Simulation summary

DD-PBE0 on HSE06 geometries predicts that Li_{Al}–Ga_{Al} in wurtzite AlN (space group P6₃mc) (charge 0, spin 1, about Cs symmetry, nucleus: Al with 4 N at 1.86 to 1.89 Å, 1.89 Å from the atom with the most spin, mean of 2 alike) has a Voronoi spin population of the atom of -0.002 electrons.

HSE06 ΔSCF on r2SCAN geometries gives a Zn atom (neighbours O at 1.92, 2.01, 2.14 and 2.25 Å; H at 1.69 Å; nearest metal Zn at 2.80 Å; 1.69 Å from the defect) at an O vacancy holding one H (charge +1; as H on metal; the missing O was bonded to 1 In and 3 Zn; nearest metals Zn at 1.7 Å, Zn at 2.0 Å, Zn at 2.3 Å, In at 2.8 Å and In at 3.1 Å) in amorphous In-Zn mixed oxide with a molar In-to-Zn ratio of 1:2 (remark: not checked against measurements; a learned potential made the glass; includes a lasting rearrangement of the glass; without the cell's charged background, about 0.2 eV higher per unit of positive charge) a Zn 2p core-level binding energy shift relative to the Zn average in the defect-free film of 0.11 eV.

hybrid DFT (HSE06) gives Hᵢ–F_{O} in rock-salt MgO (charge +1, spin 1/2, about C3v symmetry, nucleus: F with 1 H at 1.98 Å and 3 Mg at 2.05 Å, part of the defect, 1.98 Å from the atom with the most spin) (remark: this charge is never the stable one; in a test radical the isotropic part was over 25% off the all-electron value) a ¹⁹F isotropic hyperfine interaction A_iso of 537 MHz and an anisotropic ¹⁹F hyperfine constant b (A∥ = a + 2b) of 92.6 MHz.

rev-vdW-DF2 predicts that the band of the antisymmetric Si-C stretch of CH3 bonded to Si (mixed with the rock of CH3 bonded to Si; one mode per cell) at the reacting site after the step SiMe3(NMe2) → SiMe3* + NMe2* on uncovered InAs(110) (1.6 nm² surface cell) (remark: the product may have lower forms) has a bond length averaged over the stretching bonds of 1.881 Å.

r2SCAN+rVV10//rev-vdW-DF2 predicts that C₂H₅ adsorbed on Mo(110) already carrying 10.7 F adatoms per square nanometre (supercell area of 1.12 nm²) (remark: the same calculation in rev-vdW-DF2 missed its lab check on clean surfaces; the layer rearranges into a higher form than its reference, and a lower one may exist; the layer has a lower arrangement that the search missed) has a formation energy referenced to gas-phase CH₄ and H₂ of 0.84 eV and a shift in adsorption energy vs. the clean surface (positive if weaker) of 0.46 eV.

hybrid DFT (HSE06) gives N_{Si}–Au_{Si} in diamond cubic Si (space group Fd-3m) (lowest-energy configuration for each charge state) (remark: the spin is unsure) a Fermi level above EV at which the stable charge state changes between 0 and -1, for a hydrostatic volume change of -1.5% of 0.738 eV, a Fermi level above EV at which the stable charge state changes between 0 and -1, for a hydrostatic volume change of +1.5% of 0.737 eV, an Ev-referenced 0/-1 charge-state transition energy at -2% biaxial strain in the (001) plane, most favourable orientation of 0.545 eV, an Ev-referenced 0/-1 charge-state transition energy at +2% biaxial strain in the (001) plane, most favourable orientation of 0.479 eV, a (0/-1) charge transition level above the VBM at -1% strain under uniaxial stress along [110], most favorable defect orientation of 0.632 eV and a (0/-1) charge transition level above the VBM at +1% strain under uniaxial stress along [110], most favorable defect orientation of 0.710 eV.

optB88-vdW//rev-vdW-DF2 predicts that the reaction CF2O* → CF2* + O* on Pt(111) (remark: not checked against measurements) has a ΔrE for separately adsorbed species of 0.50 eV.

LDA + Kubo-Greenwood on PBEsol geometries predicts that randomly placed Pd atoms on Cu sites in CuAl₂ (space group I4/mcm) (c = 2.9/100 per lattice site, or 9% relative to Cu sites only, static ions, directional average) (remark: the extrapolation to zero broadening is over 20% unsure; may be somewhat high, as the method gives the perfect crystal a resistivity too) has a ρ0 of 3.6 μΩ-cm and a ρ_res/c (c = defect concentration) of 1.3 μΩ cm per % of sites.

DFT (PBEsol) gives W interface diffusion at the Ru(0001) ∥ TiN(111) CSL interface (Ti termination) (commensurate 16:13 interface supercell, rotated 13.9°, TiN strained 0.3%/0.3%) (remark: the same calculation in r2SCAN missed its lab check; an idealized interface) a sum of migration energy along [2-1-10] and any defect formation energy of 4.61 eV, a sum of migration energy along [01-10] and any defect formation energy of 4.61 eV, a minimum activation energy over directions, referenced to bulk diffusion of -0.95 eV and a ΔQ + E_seg for the direction of lowest activation energy, with ΔQ = Qgb − Q_bulk of -1.06 eV.

harmonic transition-state theory on r2SCAN+rVV10//rev-vdW-DF2 predicts that the reaction Ni(CH2CHCH2)(Cp)* + H* → Ni(Cp)* + CH3CHCH2* on Al/Ni-terminated NiAl(110) precovered with 10.7 H per nm² (supercell area of 0.94 nm²) (remark: the same calculation in rev-vdW-DF2 missed its lab check on clean surfaces' barriers; the path may rise further; only an estimate, as no saddle converged; may be too fast, as any rise to the separated fragments isn't counted) has a 200 °C forward rate constant per site at unit coverages, log10(k/s⁻¹) of 8.7, a 300 °C forward rate constant per site at unit coverages, log10(k/s⁻¹) of 9.3 and a 400 °C forward rate constant per site at unit coverages, log10(k/s⁻¹) of 9.7.

DFT (PBEsol) predicts that Ni on Al's site at the 1/2⟨110⟩ 60° dislocation in Al (space group Fm-3m) (dislocation with b = 1/2⟨110⟩ lying along ⟨110⟩ in the (111) slip plane, defect–image distance 8.5 Å along the line) (remark: the same calculation in r2SCAN missed its lab check) has an Eb to the dislocation, positive if attractive of 0.35 eV.

optB86b-vdW gives a bilayer of GaSe-type Ga2SSe (S-Ga-Ga-Se from the bottom) on GaS in AbbA BaaB stacking (sites lettered from the bottom, anions in capitals, strained to a common lattice) (remark: not checked against measurements; sensitive to the choice of valence shells) a spacing of the atomic planes bounding the van der Waals gap of 3.145 Å.

hybrid DFT (HSE06) predicts that Liᵢ–Sn_{Si} in quartz (SiO₂) (space group P3₂21) (charge 0, spin 1/2, about C1 symmetry, nucleus: O with 2 Si at 1.61 Å, 3.24 Å from the atom with the most spin) has a p-projected spin magnetization within the atom's PAW sphere of 0.014 electrons.

HSE06 (partly with r2SCAN force constants) + T-matrix and Boltzmann transport gives Sb on Te's site in ZnTe (space group F-43m) (charge -1, no free-carrier scattering, 1e20 defects/cm³) (remark: the same calculation in r2SCAN missed its lab check on dopants that give free carriers; the change in the bonds probably reaches beyond the atoms calculated) an average defect scattering rate of 0.5 THz phonons from mass contrast alone of 0.00020 ns⁻¹, an average defect scattering rate of 1 THz phonons from mass contrast alone of 0.0047 ns⁻¹, an average defect scattering rate of 1.5 THz phonons from mass contrast alone of 0.055 ns⁻¹ and an average defect scattering rate of 2 THz phonons from mass contrast alone of 0.075 ns⁻¹.

transition-state theory on RPBE with PBEsol's prefactor gives a single cobalt adatom at a close-packed step of V(110) (remark: the same calculation in r2SCAN+rVV10 missed its lab check on barriers; the adatom is metastable, as it's lower once it enters or rearranges the surface; the program warned about an electronic state; functionals disagree on its spin; the prefactor is assumed, and may be tenfold off) an exchange rate per path for step descent at 25 °C of 6.5e+06 s⁻¹, an exchange rate per path for step descent at 100 °C of 8.5e+07 s⁻¹, an exchange rate per path for step descent at 250 °C of 1.6e+09 s⁻¹ and an exchange rate per path for step descent at 400 °C of 8e+09 s⁻¹.

LAK with a full core hole on r2SCAN geometries predicts that an O atom (neighbours Ga at 1.90 Å (which has 4 O), Zn at 1.95 Å (4 O), In at 2.18 Å (5 O), In at 2.36 Å (6 O); 2.63 Å from the defect) at an O vacancy (charge 0; the missing O was bonded to 1 In, 1 Ga and 2 Zn; nearest metals Ga at 1.5 Å, Zn at 1.5 Å, In at 2.2 Å, Zn at 2.5 Å and Zn at 3.6 Å) in a-InGaZnO₄ obtained at a quenching rate of 3 K ps⁻¹ (broadening width 1 eV, energies corrected to reproduce the experimental peak in ZnO) (remark: such values missed their lab check; a learned potential made the glass) has an E_onset (O K-edge, σ = 0.25 Mb) of 532.20 eV, an absorption-weighted mean photon energy ⟨E⟩ at the O K edge from 528 to 548 eV of 538.45 eV, a X-ray absorption peak energy Ep (O K edge, 1st of 2 peaks) of 534.3 eV and an O K-edge absorption peak energy (2nd of 2 peaks) of 536.3 eV.

DFT (r2SCAN) predicts that the Co-B pair (Co on Cu's site and interstitial B) in Cu (space group Fm-3m) (cell with 108 lattice sites, defect–defect distance 1.83 Å, 4 bridging host atoms, B 5-fold coordinated to Cu) has an excess relaxation volume of the pair over the two separated defects combined of -1.3 Å3, a largest displacement among the host lattice atoms of 0.16 Å, a Bader charge on Co of 0.04 e, a shortest Co-Cu interatomic distance of 2.47 Å, an off-center displacement of Co of 0.14 Å and a Bader charge on B of -0.22 e.

rev-vdW-DF2 predicts that SiH₃N(CH₃)₂ on the Si-terminated CoSi₂(111) surface with a precoverage of 4.0 Cp per nm² (supercell area of 1.49 nm²) (remark: this method missed its lab check on clean surfaces; an adsorbed state may be short-lived; the layer has a lower arrangement that the search missed) has an E_ads (negative if bound) of -0.52 eV.

hybrid DFT (HSE06) gives P on Si's site with added H near the HfO₂/SiO₂/Si₀.₇₅Ge₀.₂₅(001) interface, with Si₀.₇₅Ge₀.₂₅ strained to Si (depth 2.1 Å in Si₀.₇₅Ge₀.₂₅ from interface 1, upper Si₀.₇₅Ge₀.₂₅(001)/SiO₂ interface) (remark: one site in one model; its depth differs with its charge) a net spin magnetic moment in charge state +2 of 0.00 μ_B.

DFT (r2SCAN) gives Ti_{Hf}–Mg_{Hf} in monoclinic HfO₂ (space group P2₁/c) (total magnetization (μB): 0 for q = -2, 1 for q = -3) (remark: the pair isn't bound at some charges; the host also self-traps holes; such energies were too low in their lab check) a vertical photoluminescence energy for hole capture at charge -3 of 2.99 eV.

non-spin-polarized r2SCAN+rVV10//rev-vdW-DF2 gives the elementary step COOH* → CO* + OH* on the (021) surface of ZrSi₂ (remark: the same calculation in rev-vdW-DF2 missed its lab check; these minima needn't be the lowest) an Ea,fwd (from the adjacent pre-TS minimum) of 0.546 eV and an activation energy for the back reaction from the local minimum just after the saddle point of 0.030 eV.

hybrid DFT (HSE06) predicts that a Pb_{Zn} center in MgZnO₂ (space group Pmc2₁) (chemically ordered alloy) has a distance between Pb and its nearest neighbor O in the +2 charge state of 2.05 Å, a magnitude of the Pb displacement from its lattice site for defect charge +2 of 0.08 Å, a distance between Pb and its nearest neighbor O in the +1 charge state of 2.17 Å, a magnitude of the Pb displacement from its lattice site for defect charge +1 of 0.03 Å, a distance between Pb and its nearest neighbor O in the 0 charge state of 2.27 Å and a magnitude of the Pb displacement from its lattice site for defect charge 0 of 0.02 Å.

r2SCAN+rVV10 gives fluorinated bixbyite Y2O3(111), with 3.1 bridging F per nm², after adsorbing 0.5 HF per nm² (1.94 nm² cell) (remark: from a provisional projection) an ICOHP_avg(F–Y) for introduced F bound to 4 Y (the highest of them more than 0.6 Å above that F) of -2.36 eV and an average ICOBI-derived bond order between added F and its bonded Y neighbors (4 in all, at least one more than 0.6 Å above it) of 0.23.

DFT (r2SCAN) predicts that In_{Zn}–Al_{Zn} in zinc-blende ZnSe (defect charge of 0) has a Bader charge on a single Se atom at 4.6 Å from the defect centre of -0.98 e, a Bader charge on a single Zn atom at 4.7 Å from the defect centre of 0.80 e, a 2-atom average of the Zn net atomic charge (Bader) at 5.0 Å from the defect center of 0.80 e and a Bader charge on a single Zn atom at 5.4 Å from the defect centre of 0.80 e.

DFT (r2SCAN) predicts that amorphous Al₃O₃N with one added Ga atom (defect charge 0, energetically preferred site of each cell, arithmetic mean over cells) (remark: this method missed its lab check; a learned potential made the glass; charge or spin leaves the guest in some cells) has a separation of the gallium atom from its closest neighbor of 2.02 Å.

DFT (r2SCAN) gives an interstitial Ir atom in a-SiOₓ (x = 1.5) (defect charge +1, energetically preferred site of each cell, arithmetic mean over cells) (remark: this method missed its lab check; the glass is a bond-switching model) a separation of the iridium atom from its closest neighbor of 2.21 Å.

r2SCAN+rVV10 gives an N atom (bonded to 2 C and Si) of intact adsorbed SiMe2(NMe2)2 on TiO₂(001) (anatase, hydroxylated, terminal OH at 4.7 nm⁻²) (at a coverage of 0.78/nm²) (remark: the real surface's full reconstruction is left out; at best metastable, as a reacted form is lower) a bond distance R(N–C) of 1.45 Å, a bond distance R(N–Si) of 1.72 Å and a height relative to the topmost heavy atom of the surface before adsorption of 3.6 Å.

DFT (r2SCAN) predicts that a Na_{Ti} center in tetragonal BaTiO₃ (space group P4mm) (remark: the perfect host is probably unstable at 0 K) has a net atomic charge of Na from Bader analysis, defect charge state +1 of 0.87 e.

optB86b-vdW on r2SCAN geometries gives Re migration by the vacancy mechanism in TiSi2 (space group Cmcm) (on Ti's site, paired with a vacancy of Ti, axes a < c < b) (remark: not checked against measurements; an upper bound; activation energies built on it missed their lab check) a migration barrier Em (∥ [001]) of 4.65 eV, an upper bound on the migration barrier within the (010) plane of 5.22 eV, an upper bound on the migration barrier for three-dimensional diffusion of 6.56 eV and a highest saddle-point energy for solute jumps, relative to the most stable solute–vacancy pair of 4.01 eV.

B3LYP-D4/C-PCM gives Si–O bond cleavage in Si(OH)₃-OH by H2O in the aqueous phase (pure water, 6 explicit water molecules added, via the associative pathway) (remark: this method missed its lab check) a free-energy increase ΔG at 25 °C between the two states identified by ωB97M-V as setting the barrier of 77.9 kJ/mol.

a collision-limit estimate on ωB97M(2)//PBE0-D3(BJ) gives the gas-phase reaction TaF5(NCMe) → TaF5 + MeCN (NCMe: acetonitrile) (remark: not checked against measurements) a log10 of an upper bound on the high-pressure rate constant in s⁻¹ at 200 °C of 6.7, a log10 of an upper bound on the high-pressure rate constant in s⁻¹ at 300 °C of 8.5 and a log10 of an upper bound on the high-pressure rate constant in s⁻¹ at 400 °C of 9.8.

r2SCAN+rVV10 predicts that a 3-atom manganese cluster adsorbed on the hydrogen-passivated 4H-SiC(0001) surface (one H per outermost Si) (putative ground state, reactive adsorption included) (remark: it reacts with the surface, and a lower structure may well be missing) has a shortest Mn-Mn bond length in the cluster of 2.54 Å, a d_min to surface H of 1.73 Å, a qB(cluster) of 2.43 e, a cluster net spin magnetic moment from Hirshfeld analysis of 2.9 μ_B and a cluster–substrate binding energy excluding the relaxation of the detached cluster (positive = bound) of 3.43 eV.